{"formula": "Nb", "sg": "Im3̄m", "case": "hop of a single Cu impurity into an adjacent Nb vacancy, jump distance 2.86 Å, fractional displacement (0.5, 0.5, 0.5)", "xc": "RPBE + a wind-force scattering model", "remark": "the same calculation in r2SCAN missed its lab check; its sign is often wrong in transition metals", "K (= Z*_w·ρ, j ∥ jump direction, negative along the electron flow) [μΩ cm]": 43}
{"formula": "Pca2_1 ZrO₂ (100) slab in vacuum (6 cation layers)", "case": "top and bottom surfaces each with 1 adsorbed HCl per 26 Å² cell, polar direction c", "xc": "HSE06 on r2SCAN+rVV10 geometries", "remark": "not checked against measurements; sensitive to the arrangement of H; the k-mesh can miss a band edge", "mean ionization potential (IP) of the top and bottom surfaces [eV]": 8.46, "mean electron affinity of the two faces [eV]": 3.57, "computed energy gap (counting any surface states) [eV]": 4.9}
{"formula": "gas-phase addition of H₂O to MoOCl₄ to form Mo(OH)₂Cl₄", "xc": "transition-state theory with Eckart tunneling on PBE0-D3(BJ)//ωB97X-D3(BJ)", "remark": "not checked against measurements; may be far slower at low pressure", "log10 k_HPL at 100 °C (k in cm³/molecule/s)": -28.6, "log10 k_HPL at 200 °C (k in cm³/molecule/s)": -25.5, "log10 k_HPL at 300 °C (k in cm³/molecule/s)": -23.4, "log10 k_HPL at 400 °C (k in cm³/molecule/s)": -21.8}
{"formula": "Ni(iPr-dad) adsorbed on Ni-terminated δ-Ni2Si(100) (axes b < a < c)", "case": "iPr-dad: 1,4-diisopropyl-1,4-diazabutadiene", "xc": "rev-vdW-DF2", "remark": "this method missed its lab check", "formation energy taking Ni(s), CH₄(g), NH₃(g) and H₂(g) as the reference states [eV]": 5.56}
{"formula": "aqueous conversion of [La(H2PO4)(H2O)8]²⁺ (tricapped trigonal prismatic, singlet, ligand bound by 1 phosphoryl O, protonated at phosphoryl O ×2) to [La(H2PO4)(H2O)7]²⁺ (square antiprismatic, singlet, ligand bound by 1 phosphoryl O, protonated at phosphoryl O ×2)", "case": "balanced by liquid water; ligand, in any protonation state: phosphate", "xc": "PBE0-D3(BJ)/SMD//B3LYP-D4 with no outer waters", "remark": "not checked against measurements", "standard Gibbs free energy change at 25 °C [kJ/mol]": -5.3}
{"formula": "diamond cubic Si", "sg": "Fd-3m", "case": "Gd on Si's site", "xc": "HSE06 hybrid DFT", "remark": "not converged with the cell's size; a charge may not be stable; not checked against measurements; 4f levels left out", "(+1/0) level relative to the valence band maximum [eV]": 0.45, "(+1/0) level's depth below the conduction band minimum [eV]": 0.69, "(0/-1) level relative to the valence band maximum [eV]": 0.62, "(0/-1) level's depth below the conduction band minimum [eV]": 0.52}
{"formula": "CNH* on the Si-terminated RhSi(011) surface (MnP structure type, axes b < a < c)", "xc": "rev-vdW-DF2", "minimum bond length from adsorbed-species carbon to surface rhodium [Å]": 2.01, "minimum bond length from adsorbed-species carbon to surface silicon [Å]": 2.40, "minimum bond length from adsorbed-species nitrogen to surface silicon [Å]": 1.89, "C–N bond length in the adsorbate [Å]": 1.31, "N–H bond length in the adsorbate [Å]": 1.03}
{"formula": "gas-phase reaction AlH2(NiPr2) → AlH + HNiPr2", "xc": "CCSD(T)//PBE0-D3(BJ)", "remark": "not checked against measurements", "molar enthalpy of reaction, Δ_rH_m, at 298 K [kJ/mol]": 200.0}
{"formula": "gas-phase dissociation Se(SMe)2⁺ → Se(SMe)⁺ + SMe", "xc": "ωB97M-V//ωB97X-D3(BJ)", "remark": "not checked against measurements", "D(0 K) [eV]": 2.55}
{"formula": "gas-phase ion-pair formation e⁻ + BMe2(NEt2) → BMe(NEt2)⁺ + CH3⁻ + e⁻", "xc": "ωB97M-V//ωB97X-D3(BJ)", "remark": "not checked against measurements", "reaction threshold energy from thermochemistry at 0 K [eV]": 9.66}
{"formula": "Rh(Me-amd)(CO)2 adsorbed on Al/Rh-terminated RhAl(110)", "case": "Me-amd: N,N'-dimethylacetamidinate", "xc": "detailed balance with unit sticking on r2SCAN+rVV10//rev-vdW-DF2", "remark": "the same calculation in rev-vdW-DF2 missed its lab check on binding energies", "log10 of the desorption rate constant in s⁻¹ at 200 °C": -15.7, "log10 of the desorption rate constant in s⁻¹ at 300 °C": -9.5, "log10 of the desorption rate constant in s⁻¹ at 400 °C": -5.1}
{"formula": "H adsorbed on clean Cu(100), coverage 15.8 nm⁻²", "case": "removal of one surface atom as Cu(g), surface area of 1.01 nm² per cell", "xc": "RPBE//r2SCAN+rVV10", "remark": "not checked against measurements; a rebuilt layer, which a real surface needn't reach; an upper bound", "ΔE_rem (minimum over sites found, any ligands supplied by the surface) [eV]": 2.84}
{"formula": "gas-phase reaction CH3CH(CH3)CH3 → CH3CHCH3 + CH3", "xc": "PBE0-D3(BJ)", "298 K enthalpy of reaction [kJ/mol]": 353.7, "ΔS_rxn (298 K, 1 bar) [J/(mol K)]": 189}
{"formula": "dysprosium-doped Hf₀.₅Zr₀.₅O₂ in the polar Pca2_1 phase, Dy on 6.25% of cation sites with compensating V_O on 1.56% of O sites", "case": "stress-free, single Hf₁₅Zr₁₅Dy₂O₆₃ special quasirandom structure, collective polarization reversal through the nonpolar tetragonal intermediate", "xc": "r2SCAN meta-GGA", "remark": "the same calculation in r2SCAN+rVV10 missed its lab check; real films switch at far lower fields", "theoretical intrinsic coercivity from the steepest slope of the polarization-reversal path, forward [MV/cm]": 11.4, "homogeneous-switching coercive field from the path's steepest slope, backward [MV/cm]": 8.3}
{"formula": "a-Al₂O₃ slab with 7.2 surface OH per nm²", "case": "reaction O-H* + HfCl4 → O-HfCl3* + HCl, A = 1.11 nm² per cell", "xc": "r2SCAN+rVV10", "remark": "this method missed its lab check on barriers; one patch of a glass that a learned potential made; other bonds change too; the saddle may be that of another motion; the slab has a lower form", "saddle-point energy relative to the isolated reactants [eV]": -1.69}
{"formula": "non-crystalline In–Ga–Zn oxide with [In]:[Ga]:[Zn] = 2:1:2", "case": "O atom (bonded to 1 In, 1 Ga and 2 Zn; 2.96 Å from the defect) at an O vacancy (charge 0; the missing O was bonded to 1 In and 3 Zn; nearest metals Zn at 1.5 Å, Zn at 1.6 Å, In at 2.0 Å, Zn at 3.1 Å and Ga at 3.6 Å)", "xc": "LAK on r2SCAN geometries", "remark": "such values missed their lab check; a learned potential made the glass", "electric quadrupole coupling constant C_Q of the O-17 nucleus [MHz]": -2.08}
{"formula": "H-covered (0001) surface of AlN", "case": "reaction CH3(g) + H* → CH4(g) (abstraction by a radical) at a surface Al atom, H-covered to 0.75 monolayer, 1.00 nm² periodic surface cell", "xc": "r2SCAN+rVV10", "R(C-H) in the transition-state geometry, new bond [Å]": 1.88, "transition-state interatomic distance of the Al–H bond broken in the reaction [Å]": 1.77, "lower limit of the transition-state imaginary frequency [cm⁻¹]": 393}
{"formula": "gaseous Zr(MeCp)2(OMe)", "case": "name: methoxobis(methylcyclopentadienyl)zirconium", "xc": "ωB97M-V without VV10//ωB97X-D3(BJ)", "remark": "not checked against measurements", "mean static electronic polarizability ⟨α⟩ [Å3]": 27.6}
{"formula": "(2×1)-reconstructed Si₀.₅Ge₀.₅(100) surface with each dimer atom terminated by one hydrogen atom", "case": "etch step (*Ge)(*GeH)(*Si)SiH + F2(g) → (*GeH)(*Si)SiHF + *GeF (F2 breaking the Si-Ge back bond), initial coordination shell of Si: H at 1.49 Å, Si at 2.36 Å, two Ge at 2.40 and 2.45 Å, rupture of the 2.40 Å bond, supercell area 1.22 nm²", "xc": "r2SCAN+rVV10", "remark": "one random arrangement of the alloy", "Δμ_⊥ per cell (outward positive, post-step minus pre-step surface, any gas product gone) [e Å]": -0.21}
{"formula": "the gas-phase oxidative addition Ir(EtCp) + H2O → IrH(EtCp)(OH)", "xc": "ωB97M-V//ωB97X-D3(BJ)", "remark": "this method missed its lab check on transition metals' reaction enthalpies; strong spin-orbit coupling is left out", "H(products) − H(reactants) at 298 K [kJ/mol]": -270.6, "ΔG_rxn (100 °C, 1 bar) [kJ/mol]": -204.7, "ΔG_rxn (200 °C, 1 bar) [kJ/mol]": -186.8, "ΔG_rxn (300 °C, 1 bar) [kJ/mol]": -168.9, "ΔG_rxn (400 °C, 1 bar) [kJ/mol]": -151.1}
{"formula": "an isolated pair of neutral S and Ir atoms", "case": "lowest electronic state found, classical scattering by the repulsive part of the potential, Ir striking S at rest, by laboratory energy", "xc": "scalar-relativistic r2SCAN", "remark": "not checked against measurements", "nuclear stopping cross section at 700 eV [eV Å²]": 674, "nuclear stopping cross section at 2099 eV [eV Å²]": 1300, "nuclear stopping cross section at 6996 eV [eV Å²]": 2360, "nuclear stopping cross section at 20987 eV [eV Å²]": 3620}
{"formula": "non-crystalline In–Ga–Zn oxide with [In]:[Ga]:[Zn] = 10:1:1", "case": "O vacancy (charge +1; the missing O was bonded to 3 In and 1 Zn; nearest metals In at 2.2 Å, In at 2.2 Å, Zn at 2.7 Å, In at 2.8 Å and Zn at 3.7 Å)", "xc": "HSE06 hybrid DFT", "remark": "not checked against measurements; a learned potential made the glass", "energy relative to the average of the states with one more and one fewer electron (positive means this form is never stable) [eV]": 1.20}
{"formula": "europium-doped HfO₂ in the polar Pca2_1 phase, Eu on 6.25% of cation sites with compensating V_O on 1.56% of O sites", "case": "mechanically free, single Hf₃₀Eu₂O₆₃ SQS, monodomain, long axis as 1, polarization as 3, sign of P taken from the fluorite reference", "xc": "r2SCAN+rVV10", "frozen-ion piezoelectric constant e33 [C m⁻²]": 0.58, "internal-strain contribution to the piezoelectric constant e33 [C m⁻²]": -2.03, "elastic stiffness coefficient C33, clamped-ion contribution [GPa]": 441}
{"formula": "one Sb adatom on defective free-standing monolayer 1T-PtSe₂ (one Pt vacancy)", "xc": "RPBE on r2SCAN+rVV10 geometries", "remark": "not checked against measurements; a trap on the path costs more to leave; from below, a trap on the path costs more to leave; the highest hop lies on one face, not in the crossing", "permeation barrier through the sheet from the upper side, relative to the adsorption site where the atom lands [eV]": 0.63, "ΔE‡ for upward passage through the sheet, relative to the landing site on the lower face [eV]": 2.06}